DFT results

Calculations on Ta7Ag6 (R-3m, no. 166) with r²SCAN yield a volume per atom of 18 Å3/atom.
Calculations on Ti2MoGe6 (C222, no. 21) (under biaxial strain of -1% in the (001) plane) with LDA yield a volume per atom of 15 Å3/atom.
With GGA-PBEsol, we obtain for LaAlOSe2 (P4/nmm, no. 129) a volume per atom of 21 Å3/atom.
With r²SCAN, we obtain for Ba2Ag2Te2Se (C2/m, no. 12) a volume per atom of 34 Å3/atom.